Simulation summary

At the PBEsol level, Se2 Te1 Y2 [P-3m1] shows a hole mass (harmonic mean over directions) of 0.275 m_e, a shear modulus (Hill average) of 17.93 GPa, a Young's modulus (Hill average) of 48.79 GPa, an elastic constant C11 of 76.01 GPa and an elastic constant C12 of 53.17 GPa.
At the r2SCAN level, Ca2 S1 Te2 Zn1 [Immm] shows a hole mass (harmonic mean over directions) of 0.474 m_e.
At the optB86b-vdW level, Cl3 In1 Li2 [Immm] shows a hole mass (harmonic mean over directions) of 0.738 m_e.
At the PBEsol level, Ba1 O6 Sr1 Zr2 [I-42m] (remark: doubtful) shows a hole mass (harmonic mean over directions) of 2.894 m_e.
According to PBEsol, Hg1 Li2 S3 Si1 Te1 [Cm] has a hole mass (harmonic mean over directions) of 0.878 m_e, a shear modulus (Hill average) of 16.38 GPa, a Young's modulus (Hill average) of 43.09 GPa, a Poisson's ratio (Hill average) of 0.315 and a longitudinal speed of sound in a polycrystal of 3.736 km/s.
At the optPBE-vdW level, KMg2GaO4 [I-42m] (remark: doubtful) shows a hole mass (harmonic mean over directions) of 5.437 m_e.
According to LDA, ScBiAs2Se4Te2 [Cm] has a hole mass (harmonic mean over directions) of 0.347 m_e.
At the r2SCAN level, Br2 Ca1 Cl1 Sb1 Sr2 [P4/mmm] shows a hole mass (harmonic mean over directions) of 0.366 m_e and a highest zone-centre vibration of the computed cell of 193.0 cm⁻¹.
According to vdW-DF3-opt2, C2 Cs1 Cu1 [P4/mmm] (remark: doubtful) has a hole mass (harmonic mean over directions) of 0.767 m_e.
At the LDA level, S1 Se3 Si2 [Cm] shows a hole mass (harmonic mean over directions) of 1.210 m_e.
According to PBEsol, Sc2InYN4 [P4mm] has a hole mass (harmonic mean over directions) of 0.380 m_e, a shear modulus (Hill average) of 120.0 GPa, a Young's modulus (Hill average) of 295.3 GPa, an elastic constant C11 of 366.2 GPa and an elastic constant C12 of 79.88 GPa.
At the rev-vdW-DF2 level, Y2Ga3N5 [Imm2] shows a hole mass (harmonic mean over directions) of 0.806 m_e.